{"compound": "magnesium sesquicarbide (Mg2C3)", "space_group": "C2/m", "system": "(010) surface, film 7.0 angstroms in thickness", "method": "N12", "electron affinity [eV]": 2.23}
{"compound": "SnGeSTe", "space_group": "Pm", "system": "sheet, 2 layers", "method": "HISS", "remark": "doubtful", "electron affinity [eV]": 4.71}
{"compound": "Al3GaTeSeS2", "space_group": "Pm", "method": "r²SCAN", "E_f [eV atom⁻¹]": -0.72}
{"compound": "ZnInAsTe", "space_group": "R3m", "system": "(11-20) surface, 8.6 Å film", "method": "HSEsol+SOC", "computed bandgap [eV]": 1.65}
{"compound": "CsRhSe2", "space_group": "P-3m1", "system": "(11-20) surface, film 7.7 angstroms in thickness", "method": "r2SCAN+D3(BJ)-ATM", "valence band maximum below the vacuum level [eV]": 3.17}
{"compound": "ScHf5N5", "space_group": "P-1", "method": "MS1", "density of states N(E) averaged over approximately EF ± 0.4 eV [states/eV per atom]": 0.310}
{"compound": "CaCu3O4", "space_group": "Pm-3n", "system": "neutral O-site vacancy (V(O)), 32 atoms per supercell", "method": "HSE06", "density of states N(E) averaged over approximately EF ± 0.4 eV [states/eV per atom]": 0.262}
{"compound": "D019 Co3Pt", "space_group": "P63/mmc", "method": "r²SCAN", "density of states N(E) averaged over approximately EF ± 0.4 eV [states/eV per atom]": 0.638, "spin polarisation in the vicinity of the Fermi level [%]": -59.75, "maximum spin magnetic moment on a single atom [Bohr magnetons]": 2.023}
{"compound": "Al6CuNi3Ru2", "space_group": "P4mm", "method": "r2SCAN+SOC", "density of states N(E) averaged over approximately EF ± 0.4 eV [states/eV per atom]": 0.398}
{"compound": "Al3AsNP", "space_group": "P1", "system": "Sb replacing P (Sb(P)) (site 2 of 2), 1/8 substitution", "method": "r2SCAN+SOC", "computed ε(lowest unoccupied) − ε(highest occupied) [eV]": 0.000}
{"compound": "Mg3Cd2ZnSe6", "space_group": "P3m1", "system": "Cl substituting for Se (next to 1 Mg and 3 Zn), 1 in 24", "method": "PBEsol", "remark": "doubtful: the moment doesn't fit the electron count, so bands are partly filled on this k-mesh", "computed largest energy gap near the Fermi level [eV]": 0.840, "computed ε(lowest unoccupied) − ε(highest occupied) [eV]": 0.000}
{"compound": "BaAu2GeTe4", "space_group": "I222", "system": "Si substituting for Ge, 1 in 4", "method": "HSE06", "remark": "doubtful: it includes the strain energy of another functional's geometry", "substitution energy [eV]": -0.13}